Calculated properties

According to r2SCAN, Cd3Hg3S2Se4 (P1) has an average volume per atom of 28.1 Å3/atom.
At the MACE-MPA-0 (machine-learned potential) level, the (100) orthorhombic YFeO3 surface (5.5 Å film) shows a surface energy σ of 1.14 J m-2.
According to r2SCAN, NbMoN2 (Pmma) has an a-axis lattice constant of 5.745 Å, a lattice parameter b of 2.907 Å and a lattice constant c of 4.974 Å.
At the EV93 level, Fe2PdNi5 (Pbam) shows a computed bandgap of 0.00 eV.
According to HSE06, Zr4PN2 (Cmcm) has a DOS within ~0.4 eV of E_F of 0.366 states/eV per atom.
At the optB86b-vdW level, InRhBr6 (C2) shows a computed bandgap of 1.58 eV.
At the optB86b-vdW level, the (10-10) Sc3RhAl3Sn2 surface (P-62m) (6.0 Å film) shows a DOS within ~0.2 eV of E_F of 0.676 states/eV per atom.
According to LDA, the (100) UCuAs2 surface (P4/nmm) (5.9 Å film) has a DOS within ~0.2 eV of E_F of 2.077 states/eV per atom, a spin polarization near the Fermi level of 84.23 % and a largest atomic spin magnetic moment of 1.892 μ_B.
According to PBEsol, a substitutional platinum impurity at the iridium site (Pt_Ir) in IrSn2 (Fm-3m) (1 in 8) has a substitutional energy of -0.75 eV.
According to WC, the (110) Fe3CoPt4 surface (P4/mmm) (5.7 Å film) has a DOS within ~0.2 eV of E_F of 1.134 states/eV per atom, a spin polarization near the Fermi level of -65.24 % and a largest atomic spin magnetic moment of 3.334 μ_B.
According to PBEsol, the (100) surface of Zr2AuAg (I4/mmm) (10.6 Å film) has a DOS within ~0.2 eV of E_F of 1.249 states/eV per atom.
At the r²SCAN+SOC level, a substitutional lutetium impurity at the indium site (Lu_In) in Pd3In (Pm-3m) (1 in 8) shows a DOS within ~0.4 eV of E_F of 0.678 states/eV per atom.